DFT results

[LDA] Cu₄Ga in I-42m: density of states within about 0.2 eV of the Fermi level = 0.386 states/eV per atom
[SCAN+rVV10] Rh₅Cu₂ in Immm (remark: doubtful: the average over energy may be far from the value at the Fermi level itself, and can even change the other way): density of states within about 0.2 eV of the Fermi level = 1.235 states/eV per atom